DFT results

With r²SCAN, we obtain for PdIrZr$_{4}$P$_{2}$ (space group Pm, #6) a mean distance from the Ir site to its 2 nearest neighbours of 2.525 Å.